Simulation summary

Crystal; Space group; System; Method; Remark; Result
low-density a-InGaZnO4 model with ρ = 4.75 g·cm⁻³; -; O atom (bonded to 1 In and 2 Ga at 1.84 to 2.11 Å) (the lower in coupling of 2 such), defect-free, quenched sample 5; HSE06 on r²SCAN geometries; "such values missed their lab check; a learned potential made the glass"; quadrupole coupling C_Q of ¹⁷O 5.28 MHz
bare Mo(110); -; "Cl atom (bonded to 3 Mo of the surface; one of 2 alike) of the adsorbed product of the step WCl4* → WCl3* + Cl* (earlier: WCl5 dissociates at its bond to Cl), coverage 0.89 per nm²"; PBEsol ΔSCF on r²SCAN+rVV10 geometries; "not checked against measurements; the product may have lower forms"; core-level Cl 2p3/2 binding-energy shift (relative to Cl bonded to H in gaseous HCl, after adding the adsorbate-free surface's work function) -3.29 eV
the gas-phase dissociative ionization e⁻ + ZrCp → Zr + Cp⁺ + 2 e⁻; -; -; ωB97M-V//ωB97X-D3(BJ); "not checked against measurements; a ground state's spin is unsure; an atom's spin-orbit lowering may be too small"; thermochemical threshold energy at 0 K 12.30 eV
Si(001)-(2×1):Cl; -; reaction GeCl2(g) + Cl* → GeCl3* (insertion in a surface bond) at a surface Ge atom next to Si, 2.36 nm² cell; HSE06-D3(BJ)//r²SCAN+rVV10; not checked against measurements; "activation barrier (from the adsorbed state) 0.69 eV; transition-state energy (relative to the separated reactants) 0.22 eV; reverse barrier 1.06 eV; overall barrier (largest rise from any state to a later one) 0.69 eV"
reaction RuO2F2(g) + e⁻ → RuOF2⁺(g) + O(g) + 2e⁻; -; -; PBE0-D3(BJ)//ωB97X-D3(BJ); "not checked against measurements; a ground state's spin is unsure"; thermochemical threshold energy at 0 K 13.98 eV
oxygen outdiffusion at the silicon-terminated (111) surface of C54 TiSi2; -; axes a < b < c, 1.5 O atoms/nm², from its most stable site up to 2.15 Å deep to that on the surface; r²SCAN+rVV10 on rescaled rev-vdW-DF2 geometries; "not checked against measurements; the clean surface is partly reconstructed"; overall barrier (without zero-point energy) 0.16 eV
H interstitial near the Si3N4–Si(001) interface; -; 1.3 Å into the amorphous Si3N4 from interface 2, bonded to 1 N at charge +1, bonded to 1 Si at charge -1; HISS; "one site in one model; one charge is only metastable; its depth differs with its charge; the same calculation in HSE06 missed its lab check"; transition level above valence band of Si (+1/-1) 1.45 eV
GaF3(01-12) plus one GaF3 unit; -; reaction Ga* + 3 F* + 3 HCl(g) → GaCl3(g) + 3 HF(g) at the added Ga atom (originally bonded to 6 F), 2.01 nm² cell; RPBE//r²SCAN+rVV10; r2SCAN+rVV10 missed its lab check on which materials etch; overall reaction energy per atom removed -0.14 eV
atomic O adlayer on W(110); -; 1.14 nm² cell; RPBE//rev-vdW-DF2; "the surface itself rearranges; lies above a mixture of thinner and denser layers in rev-vdW-DF2"; mean formation energy per adsorbate (17.6 per nm², against O2(g)) -2.91 eV
gas-phase dissociation MoCp2Br2 → MoCpBr2 + Cp; -; -; r²SCAN-D4//ωB97X-D3(BJ); not checked against measurements; bond dissociation energy at 0 K 2.39 eV
adsorbed acacH (enol) on the bare AlN(10-10) surface; -; coverage 1.08 per nm², reacted: split into C5H7O2 (on Al and N) and H (on N), 1 O-H bond opened; RPBE-D3//r²SCAN+rVV10; "not checked against measurements; other products may be lower"; reactive adsorption energy from the gas (negative if exothermic) -4.43 eV
VSi2; P6_222, No. 180; off-center substitutional N at the V site; RPBE; not checked against measurements; "formation energy relative to that of N's most stable site (extreme V-rich limit, where a native defect costs no energy) 2.64 eV; formation energy relative to that of N's most stable site (extreme Si-rich limit, where a native defect costs no energy) 0.00 eV; formation energy relative to that of N's most stable site (chemical potentials midway between their two extremes) 0.98 eV"
(Al_Ga + F) near the a-SiO2/a-InGaZnO4 interface (model 2); -; 6.4 Å into the amorphous InGaZnO4 from interface 1; HISS; "one site in one model; shallow levels aren't counted; the passivant doesn't stay bonded at the defect; includes a wider rearrangement of the stack; a charge that is stable in HSE06 wasn't tried in r2SCAN; its depth differs with its charge"; "stable charge with the Fermi level at the VBM of amorphous InGaZnO4 3 e; stable charge with the Fermi level at the CBM of amorphous InGaZnO4 -1 e"
monoclinic HfO2; P2_1/c, No. 14; H_O center, threefold O site, charge -1, H relaxed off the site, no free-carrier scattering, 1e20 defects/cm³, averaged over directions; HSE06 (partly with r²SCAN force constants) + T-matrix and Boltzmann transport; "the same calculation in r2SCAN missed its lab check on dopants that give free carriers; the defect's scattering is probably a little low; the change in the bonds probably reaches beyond the atoms calculated; the host's anharmonic force constants fit less well than usual; rough, as an atom is too loosely held to be harmonic"; "lattice thermal conductivity at 300 K (free paths limited by boundaries to 20 nm) 4.52 W/(m K); lattice thermal conductivity at 300 K (free paths limited by boundaries to 100 nm) 6.42 W/(m K); lattice thermal conductivity at 300 K (free paths limited by boundaries to 1000 nm) 8.65 W/(m K)"
the Σ75 (7-51)[11-2] symmetric tilt grain boundary in fcc Ir; -; -; DFT (PBEsol); not checked against measurements; work of separation 4.98 J/m²
4H-SiC; -; O_i center, net spin 1 μB at charge -1 and 0 μB at charge -2, in a metastable form at charge -1; DD-r²SCAN; "one charge is never the lowest (negative U); such values missed their lab check"; "vertical emission energy if radiative (electron capture at charge -1) 1.44 eV; vertical photoionization energy (electron release from charge -2) 2.99 eV; vertical emission energy if radiative (hole capture at charge -2) 0.51 eV; vertical photoionization energy (hole release from charge -1) 2.06 eV"